compound; symmetry; functional; remark; net magnetization [Bohr magnetons per atom]
SrMnO2I; Cmcm; r2SCAN+U; -; 0.00
Ga2Te5 (digallium pentatelluride); C2/m; r2SCAN+rVV10; -; 0.00
Sr2GaN; Pnma; r2SCAN; -; 0.00
MoZn3; I4/mmm; r2SCAN; -; 0.00
two-layer pseudowollastonite (CaSiO3); C2/c; r2SCANh; -; 0.00
Cd3Te2S; Cc; HSE06; -; 0.00
Hf3O3N2; Cmcm; HSE06+D3; -; 0.00
LiTbO2; Pnma; r2SCAN; 4f moments left out; 0.00
Mg2CdZnS4; I-42m; HSE06; -; 0.00
SrAl2O4; P21; r2SCAN0; -; 0.00
Ga2SiTe; I-42d; HSE06+D3; -; 0.00
YNi2Ge2; I4/mmm; r2SCAN+rVV10; -; 0.00
(CH7N4)2(C3H2N8); P21; r2SCAN; -; 0.00
ThAl4C4; I4/m; r2SCAN; -; 0.00
InAsS; Pnma; LDA; -; 0.00
cubic perovskite RbUO3; -; r2SCAN+U; -; 0.00
LaRhGa4; Pmma; r2SCAN+rVV10; -; 0.00
Zr2Ni12P7; P-6; r2SCAN; -; 0.00
CaHf3N4; R-3m; r2SCAN; -; 0.00
HgIn4P4S; R3m; r2SCAN+rVV10; -; 0.00
La2Sc2O; P-3m1; r2SCAN; -; 0.00
Ba4Y2Fe2O11; Pmc21; r2SCAN+U; -; 0.00
alpha-calcium difluoride; -; r2SCAN+rVV10; -; 0.00
Pr2O2Se (praseodymium oxyselenide); P-3m1; r2SCAN+rVV10; 4f moments left out; 0.00
Zn3BeTe4; P-43m; r2SCAN; -; 0.00
Lu2CdS4 thiospinel; -; HSE06; -; 0.00
rutile tin(IV) oxide; -; HSE06; -; 0.00
Ca6SeS5; C2/m; HSE06; -; 0.00
Gd2HfO5; Cmcm; r2SCAN; -; 0.00
MgFeGe; P4/nmm; revTPSS; -; 0.65
Ba2GeP2; P21/c; HSEsol; -; 0.00
Sc3Mg13; Amm2; r2SCAN; -; 0.00